At the PW91 level, an atomically thin sheet of SnGeRhVTe6 shows a net moment of 0.2 μB per atom.